Simulation summary

Compound; Symmetry; System; Functional; Result
MgZr₂N₃; Immm, no. 71; -; r²SCAN; "minimum plasma frequency over polarization directions 4.23 eV; second-highest principal plasma energy divided by the highest 0.88; total solar absorptance of a smooth, flat surface 49 %; T_vis (daylight, 200 nm thick film) 3 %; localized surface plasmon resonance quality factor −ε_1/ε_2 at 555 nm 0.00; optical reflectivity at a wavelength of 555 nm 15 %"
SrLaSn₂SiP₃S₁₂; P1, no. 1; -; r²SCAN; average volume per atom 23.8 Å³/atom
Ba₂CaBi₂; Pnma, no. 62; temperature: 300; r2SCAN+rVV10; r2SCAN BTE lattice thermal conductivity along c at 300 K 0.44 W/mK
Ag2TaNbO6; R3; -; r2SCAN with independent particles and HSE06's gap; "V-number 19.6; spread in the absorption edge across light polarizations 0.02 eV; IPA optical dielectric constant 5.30; photovoltaic efficiency limit for an absorber thickness of 500 nm 0.6 %; optical absorption coefficient α at 589 nm 0.00 per μm"